DFT results

monoclinic HfO2, W–Si complex (WHf–SiHf) by DFT-HSE06 (remark: some electrons of Si_Hf–W_Hf(-3) may be the host's own; some electrons of Si_Hf(-2) may be the host's own) => binding energy (positive if they attract) (Si_Hf(-2) + W_Hf(-1) → Si_Hf–W_Hf(-3)) -0.47 eV